First-principles data

| formula | symmetry | system | method | remark | result |
|---|---|---|---|---|---|
| gas-phase dissociation TeMePh⁻ (in loosely held pieces) → TePh⁻ + CH3 | - | - | ωB97M-V//ωB97X-D3(BJ) | not checked against measurements; the ion is at best metastable | dissociation energy (T = 0 K) 0.08 eV |
| the reaction Rh(CH2CHCH2)(CO)2* → Rh(CH2CHCH)(CO)2* + H* on Al/Rh-terminated RhAl(110) precovered with 2.0 CH3CH(CH2)CH3 per nm² | - | 1.01 nm² cell | RPBE//rev-vdW-DF2 | the barrier may be too high, as the path starts above the reactants' lowest state | apparent activation energy relative to the gas-phase reactant 0.12 eV; ΔΔE_TS (covered − clean, each vs. gas phase) 0.25 eV |
| m-HfO2 | - | substitutional Co on the Hf site (Co_Hf), charge state -2, 3 unpaired electrons, free-carrier scattering neglected, defect concentration 1 × 10²⁰ cm⁻³ | HSE06 (partly with r2SCAN force constants) + T-matrix and Boltzmann transport | the same calculation in r2SCAN missed its lab check on dopants that give free carriers; the defect's scattering is probably a little low; leaves out scattering by the defect's spin or reorientation; the host's anharmonic force constants fit less well than usual | avg. phonon-defect relaxation rate 1/τ_def (f = 1.5 THz) 4.0 ns⁻¹; avg. phonon-defect relaxation rate 1/τ_def (f = 2 THz) 14 ns⁻¹; avg. phonon-defect relaxation rate 1/τ_def (f = 3 THz) 46 ns⁻¹; avg. phonon-defect relaxation rate 1/τ_def (f = 4 THz) 54 ns⁻¹; avg. phonon-defect relaxation rate 1/τ_def (f = 6 THz) 49 ns⁻¹; avg. phonon-defect relaxation rate 1/τ_def (f = 8 THz) 78 ns⁻¹ |
| cubic ZnS | - | substitutional C on the Zn site (C_Zn) | G0W0 from r2SCAN + r2SCAN relaxation energies | the host's gap may be too narrow; not converged with the cell's size; not checked against measurements | (+1/+2) thermodynamic transition level above the valence band edge 1.05 eV; (0/+1) thermodynamic transition level above the valence band edge 1.91 eV; (-1/0) thermodynamic transition level above the valence band edge 2.59 eV |
| NH3(ads) → NH2(ads) + H(ads) on Rh(211) at a NH precoverage of 9.4 nm⁻² | - | supercell area of 1.07 nm² | rev-vdW-DF2 | this method missed its lab check on clean surfaces' barriers; it binds differently on the clean surface | ΔΔE_TS (covered − clean, each vs. gas phase) 1.02 eV |
| Si(111), with one Cl on each top Si atom | - | etch step (*Si)2SiCl2 + H(g) → (*Si)SiHCl2 + *Si• (H• breaking the Si-Si back bond; once the site has reacted with 1 Cl2), 1.15 nm² cell | r2SCAN+rVV10 | this method missed its lab check on barriers; an adsorbed atom starts beneath the surface; includes the strain of a crowded layer; semilocal DFT tends to lower or remove radicals' barriers; the path was followed in a higher electronic state | activation energy from the adsorbed state 0.12 eV; transition state energy with respect to the separated reactants 0.06 eV; Ea,overall (largest rise from any state to a later one) 0.12 eV |
| amorphous In-Ga-Zn oxide (In:Ga:Zn = 1:1:4) | - | Zn atom (bonded to 4 O; 3.37 Å from the defect) at an O vacancy (charge +2; the missing O was bonded to 2 In and 2 Zn; nearest metals Zn at 2.2 Å, Zn at 2.2 Å, Ga at 2.7 Å, In at 2.8 Å and In at 2.9 Å) | r2SCAN | such values missed their lab check; a learned potential made the glass | ⁶⁷Zn NQCC (C_Q) 37.2 MHz; ηQ 0.47 |
| W | Im-3m | ordered alloy with Cd on 1 of 16 W sites, neutral W15Cd cell of symmetry Pm-3m | RPBE | - | lattice constant a_avg expressed for the parent unit cell 3.209 Å |
| bare Cu(111) | - | C atom (bonded to 2 H, C and In) of intact adsorbed (3-dimethylaminopropyl)dimethylindium, coverage 1.14 per nm² | r2SCAN on r2SCAN+rVV10 geometries | partly dissociated, with a bond stretched by over 18%; at best metastable, as a reacted form is lower | ground-state Bader charge of C -0.36 e; Bader charge on core-ionised C, counting the hole's positive charge -1.14 e; extra electrons in the adsorbate's Bader volumes with the core hole relative to the ground state (overestimate of charge transfer) 0.54 |
| lone In adatom on the Ru(0001)-(1×1)-H surface with H at the fcc sites | - | - | rev-vdW-DF2 | the same calculation in r2SCAN+rVV10 missed its lab check on metal adatoms | adatom binding energy relative to the free atom (negative = bound) -2.461 eV |
| SiH3N(CH3)2(g) + CH3SH(g) → SiH2(N(CH3)2)(SCH3)(g) + H2(g) | - | - | PBE0-D3(BJ)//ωB97X-D3(BJ) | the same calculation in ωB97M-V missed its lab check on activation energies | enthalpy of the singlet transition state relative to the separated reactants at 298 K 134.3 kJ/mol |
| Ge-doped AlSb (F-43m, 5.4×10²⁰ cm⁻³, 3.12% of Al sites substituted) | - | periodic impurity array (q = 0), undoped r2SCAN+rVV10 latt. params., w/o SOC | TASK on r2SCAN geometries | not checked against measurements | calculated doped-minus-undoped band gap difference using the host-like band edges 0.011 eV |
| Al atom occupying an interfacial Si site in the NiSi2(111)/3C-SiC(111) coincidence structure (both slabs Si-terminated) | - | 1 solute per 1.13 nm², 9:13 surface unit cell match, twist angle 13.9°, SiC strain 2.9% and 2.9% | r2SCAN | this method missed its lab check; an idealized interface, with no sites tried inside the SiC; the conductor would break within itself first | Rice-Wang change in work of separation per solute atom, solute on the NiSi2 fracture surface (negative if embrittling) -0.14 eV; change in interfacial work of separation ΔW_sep per area, solute on the NiSi2 side after fracture -0.02 J m-2 |
| Al(CH3)2 adsorbed on Al/Ni-terminated NiAl(110) precovered with 1.2 iPr-dad per nm² | - | 1.64 nm² cell, iPr-dad: 1,4-diisopropyl-1,4-diazabutadiene | RPBE//rev-vdW-DF2 | the same calculation in rev-vdW-DF2 missed its lab check on clean surfaces | formation energy with Al(s), CH4(g) and H2(g) as reference states 1.17 eV |
| CHCHCCHCHCHC* on NiSi(010) (Ni/Si termination, cell with b < a < c) | - | - | RPBE//rev-vdW-DF2 | the same calculation in rev-vdW-DF2 missed its lab check; the surface itself rearranges | formation energy referenced to gas-phase CH4 and H2 8.87 eV |
| cubic zinc-blende AlN with 4.17% of the cations substituted by Zn and 4.17% by Sn | - | zero external stress, random alloy modelled by one Al44Zn2Sn2N48 SQS | HSE06 on r2SCAN+rVV10 geometries | this method missed its lab check | calculated bandgap energy (counting any defect levels) 3.3 eV |